Simulation summary

HSE predicts that a Si_P center (next to 1 Al and 3 Ga) in Ga2AlBP4 (space group P3m1, trigonal) (substituted fraction x = 1/16) (remark: doubtful: the k-mesh, or the interpolation on it, may be too coarse) has a theoretical largest gap near EF of 0.784 eV.
HSEsol gives a 2D sheet of NaTaOCl4 a theoretical largest gap near EF of 4.079 eV and a theoretical energy gap between occupied and unoccupied states of 4.079 eV.
r2SCAN+D4 gives an Al_Cd center (site 1 of 3) in cadmium mercury zinc sulfide Cd3HgZn2S6 (space group P3m1, trigonal) (substituted fraction x = 1/12) a theoretical largest gap near EF of 0.966 eV and a theoretical energy gap between occupied and unoccupied states of 0.000 eV.
LDA gives an I_Br center in HPbSeBr (space group C2/m, monoclinic) (substituted fraction x = 1/6) a theoretical largest gap near EF of 1.556 eV and a theoretical energy gap between occupied and unoccupied states of 1.556 eV.
HSE predicts that a neutral Ge_i center in SnGeO4 (space group C2/m, monoclinic) (supercell size: 36 atoms) has a theoretical largest gap near EF of 2.814 eV and a theoretical energy gap between occupied and unoccupied states of 2.814 eV.
r²SCAN predicts that the sodium palladium hydride Na2PdH4 (space group I4/mmm, tetragonal) has a theoretical largest gap near EF of 2.530 eV and a theoretical energy gap between occupied and unoccupied states of 2.530 eV.
r²SCAN gives a neutral Y-on-Li antisite (site 2 of 2) in Li2YScSe4 (space group P2/m) (32-atom cell) a theoretical largest gap near EF of 1.418 eV and a theoretical energy gap between occupied and unoccupied states of 0.000 eV.
LC-ωPBE+SOC predicts that a neutral P-on-N antisite in In4NP3 (space group Pmm2) (32-atom cell) has a theoretical largest gap near EF of 5.172 eV and a theoretical energy gap between occupied and unoccupied states of 5.172 eV.